Q: What does binary-encounter-Bethe (BEB) theory on G0W0 levels//ωB97X-D3(BJ) give for gaseous W(CO)5(SMe2) (name: pentacarbonyl(dimethyl sulfide)tungsten) (remark: not checked against measurements)?
A: The total electron-impact ionization cross section at 8 eV is 0.269 Å², the total electron-impact ionization cross section at 10 eV is 1.57 Å², the total electron-impact ionization cross section at 12 eV is 2.96 Å², the total electron-impact ionization cross section at 15 eV is 5.22 Å², the total electron-impact ionization cross section at 20 eV is 11.6 Å² and the total electron-impact ionization cross section at 30 eV is 21.3 Å².

Q: What does PBEsol on r²SCAN geometries give for interstitial Ir in amorphous CaMgSi2O6 (charge 0, mean over cells) (remark: not checked against measurements; a learned potential made the glass)?
A: The migration barrier over 10 Å from the lowest-energy site is 2.36 eV.

Task: estimate the ωB97M-V/SMD//B3LYP-D4 result for TS3 (Si–N bond cleavage, Si nitride model cluster Si(NH2)3-NH2, aqueous OH⁻ etchant) (2 further explicit waters, etchant at 1 mol/L, associative path; at this point: Si-N breaks).
Answer: Si(central)–N(leaving) Wiberg index 0.13, IAO charge on the central Si atom 1.78 e and IAO atomic charge on the departing N atom -0.86 e

Q: What does LAK on r²SCAN geometries give for an O atom (bonded to 3 Ga at 1.81 to 2.21 Å) in amorphous Ga2O3 (defect-free, quenched sample 7) (remark: such values missed their lab check; a learned potential made the glass)?
A: The ¹⁷O quadrupole coupling constant (C_Q) is 3.98 MHz.